DFT results

B4Co2V (Immm) by r2SCAN → incompressibility 311 GPa
Ba3BN3 (P4/mmm) by HSE06 → theoretical bandgap energy 1.34 eV
IMnSe (C2/m) by r2SCAN+rVV10 (remark: the magnetic order is undecided) → maximum local magnetic moment 3.92 μ_B, saturation magnetic polarisation J_s 0.57 T, abs(P(E_F)) 100 %, energy change from FM to the most stable non-FM ordering 3 meV per magnetic atom
Cl3RaTl (Pnma) by r2SCAN → V/N 34.3 A^3/atom
CrLi4O8V3 (C2/m) by r2SCAN+U → formation energy per atom -2.46 eV/atom
NNbO3Sr2 (Cmcm) by r2SCAN+rVV10 → V/N 14.7 A^3/atom
FeSbO3 (Ima2) by r2SCAN → V/N 13.1 A^3/atom
potassium nonachloroditungstate(III) (R3) by r2SCAN+U → formation energy per atom -1.57 eV/atom; vs observed: K3W2Cl9 (P63/m): formation enthalpy = -1.743 eV/atom (298 K, combustion and solution calorimetry)